Computed values

compound	system	functional	remark	result
InMe3 adsorbed on GaN(0001), with H on three in four of the top Ga atoms	coverage 0.95 × 10¹⁴ cm⁻², molecular state	r2SCAN+rVV10	the slab has an unscreened polarization field; at best metastable, as a reacted form is lower in r2SCAN+rVV10; a bond of the surface opens	surface preparation energy (distortion to the adsorption geometry) 1.55 eV; distortion energy of the adsorbate, E_dist,ads 2.61 eV; interaction energy of the deformed adsorbate and surface -5.69 eV; non-local van der Waals contribution to the adsorption energy -0.54 eV
TaCl5 adsorbed on a bare Si0.5Ge0.5(100) slab, p(2×2), dimers buckled	coverage 0.82 × 10¹⁴ cm⁻², molecular state	r2SCAN+rVV10	partly dissociated, with a bond stretched by over 18%; one random arrangement of the alloy	surface preparation energy (distortion to the adsorption geometry) 0.48 eV; distortion energy of the adsorbate, E_dist,ads 1.84 eV; interaction energy of the deformed adsorbate and surface -4.33 eV; non-local van der Waals contribution to the adsorption energy -0.45 eV; ΔZPE_ads 0.01 eV; ω_max of the adsorbate (harmonic) 420 cm-1
adsorbed H2O2 on a bare β-Si3N4 (0001) surface	coverage 0.67 × 10¹⁴ cm⁻², molecular state	r2SCAN+rVV10	the surface is metastable, as it has a lower form; at best metastable, as a reacted form is lower in r2SCAN+rVV10	surface preparation energy (distortion to the adsorption geometry) 0.28 eV; distortion energy of the adsorbate, E_dist,ads 0.24 eV; interaction energy of the deformed adsorbate and surface -2.57 eV; non-local van der Waals contribution to the adsorption energy -0.17 eV; ΔZPE_ads 0.06 eV; ω_max of the adsorbate (harmonic) 3624 cm-1
ZrCl4 adsorbed on AlN(10-10), with one OH on each top Al and one H on each top N	coverage 1.08 per nm², intact	r2SCAN+rVV10	the surface is metastable, as it has a lower form	surface preparation energy (distortion to the adsorption geometry) 0.77 eV; distortion energy of the adsorbate, E_dist,ads 1.16 eV; interaction energy of the deformed adsorbate and surface -4.32 eV; non-local van der Waals contribution to the adsorption energy -0.51 eV; ΔZPE_ads 0.02 eV; ω_max of the adsorbate (harmonic) 377 cm-1
N2H4/fluorinated β-Ga2O3(010) (F_t 2.9 nm⁻², F_br 8.7 nm⁻²)	coverage 0.73 × 10¹⁴ cm⁻², molecular state	r2SCAN+rVV10	the surface is metastable, as it has a lower form; a bond of the surface opens	surface preparation energy (distortion to the adsorption geometry) 0.69 eV; distortion energy of the adsorbate, E_dist,ads 0.16 eV; interaction energy of the deformed adsorbate and surface -3.17 eV; non-local van der Waals contribution to the adsorption energy -0.19 eV; ΔZPE_ads 0.13 eV; ω_max of the adsorbate (harmonic) 3547 cm-1
MoCl5 on fluorinated r-TiO2(110) with terminal and bridging F densities of 5.2 and 5.2 nm⁻²	coverage 0.87 × 10¹⁴ cm⁻², molecular state	r2SCAN+rVV10	the gap nearly closes, so it's sensitive to the cell and method; the surface is metastable, as it has a lower form	surface preparation energy (distortion to the adsorption geometry) 0.41 eV; distortion energy of the adsorbate, E_dist,ads 0.42 eV; interaction energy of the deformed adsorbate and surface -1.54 eV; non-local van der Waals contribution to the adsorption energy -0.49 eV; ΔZPE_ads 0.03 eV; ω_max of the adsorbate (harmonic) 435 cm-1
MoCl5 adsorbed on hydroxylated hexagonal La2O3(0001), with 10.0 OH per nm²	coverage 0.83 per nm², intact	r2SCAN+rVV10	one of several forms of this termination; the surface is metastable, as it has a lower form; a bond of the surface opens	surface preparation energy (distortion to the adsorption geometry) 2.82 eV; distortion energy of the adsorbate, E_dist,ads 1.79 eV; interaction energy of the deformed adsorbate and surface -9.13 eV; non-local van der Waals contribution to the adsorption energy -0.56 eV; ΔZPE_ads 0.02 eV; ω_max of the adsorbate (harmonic) 834 cm-1
H2 adsorbed on Si(111), with one Cl on each top Si atom	coverage 0.87 per nm², intact	r2SCAN+rVV10	-	surface preparation energy (distortion to the adsorption geometry) 0.00 eV; distortion energy of the adsorbate, E_dist,ads 0.00 eV; interaction energy of the deformed adsorbate and surface -0.03 eV; non-local van der Waals contribution to the adsorption energy -0.02 eV; ΔZPE_ads 0.03 eV; ω_max of the adsorbate (harmonic) 4410 cm-1
acetylacetone (enol) adsorbed on 4H-SiC(000-1), with one H on each top C atom	coverage 1.02 × 10¹⁴ cm⁻², molecular state	r2SCAN+rVV10	-	surface preparation energy (distortion to the adsorption geometry) 0.00 eV; distortion energy of the adsorbate, E_dist,ads 0.00 eV; interaction energy of the deformed adsorbate and surface -0.47 eV; non-local van der Waals contribution to the adsorption energy -0.36 eV
ZrCl4 adsorbed on the clean Ag(111) surface	coverage 0.87 × 10¹⁴ cm⁻², molecular state	r2SCAN+rVV10	-	surface preparation energy (distortion to the adsorption geometry) 0.05 eV; distortion energy of the adsorbate, E_dist,ads 1.77 eV; interaction energy of the deformed adsorbate and surface -2.66 eV; non-local van der Waals contribution to the adsorption energy -0.63 eV; ΔZPE_ads 0.00 eV; ω_max of the adsorbate (harmonic) 386 cm-1
NH2 adsorbed on a free monolayer of MoSe2	coverage 0.66 per nm², intact	r2SCAN+rVV10	-	surface preparation energy (distortion to the adsorption geometry) 0.00 eV; distortion energy of the adsorbate, E_dist,ads 0.00 eV; interaction energy of the deformed adsorbate and surface -0.21 eV; non-local van der Waals contribution to the adsorption energy -0.10 eV; ΔZPE_ads 0.07 eV; ω_max of the adsorbate (harmonic) 3448 cm-1
NiCp2 adsorbed on TiN(111), with a full layer of NH in the places of the next N	coverage 1.08 × 10¹⁴ cm⁻², molecular state	r2SCAN+rVV10	an idealized termination	surface preparation energy (distortion to the adsorption geometry) 0.02 eV; distortion energy of the adsorbate, E_dist,ads 0.00 eV; interaction energy of the deformed adsorbate and surface -0.61 eV; non-local van der Waals contribution to the adsorption energy -0.46 eV
Sn(NMe2)4 adsorbed on θ-TaN(0001), with a full layer of NH in the places of the next N	coverage 1.12 × 10¹⁴ cm⁻², molecular state	r2SCAN+rVV10	an idealized termination	surface preparation energy (distortion to the adsorption geometry) 0.04 eV; distortion energy of the adsorbate, E_dist,ads 0.18 eV; interaction energy of the deformed adsorbate and surface -1.07 eV; non-local van der Waals contribution to the adsorption energy -0.84 eV
ZrCl4 adsorbed on bare NiO(100)	coverage 0.73 per nm², intact	r2SCAN+rVV10	no Hubbard U	surface preparation energy (distortion to the adsorption geometry) 0.80 eV; distortion energy of the adsorbate, E_dist,ads 2.36 eV; interaction energy of the deformed adsorbate and surface -6.10 eV; non-local van der Waals contribution to the adsorption energy -0.69 eV; ΔZPE_ads 0.04 eV; ω_max of the adsorbate (harmonic) 637 cm-1
CH4 adsorbed on α-cristobalite SiO2(101) with 4.9 OCH3 per nm²	coverage 0.61 per nm², intact	r2SCAN+rVV10	-	surface preparation energy (distortion to the adsorption geometry) 0.01 eV; distortion energy of the adsorbate, E_dist,ads 0.00 eV; interaction energy of the deformed adsorbate and surface -0.15 eV; non-local van der Waals contribution to the adsorption energy -0.10 eV; ΔZPE_ads 0.04 eV; ω_max of the adsorbate (harmonic) 3146 cm-1
SiH2Cl2 on clean sphalerite-structure ZnS(110)	coverage 0.82 × 10¹⁴ cm⁻², molecular state	r2SCAN+rVV10	-	surface preparation energy (distortion to the adsorption geometry) 0.05 eV; distortion energy of the adsorbate, E_dist,ads 0.02 eV; interaction energy of the deformed adsorbate and surface -0.69 eV; non-local van der Waals contribution to the adsorption energy -0.30 eV; ΔZPE_ads 0.02 eV; ω_max of the adsorbate (harmonic) 2309 cm-1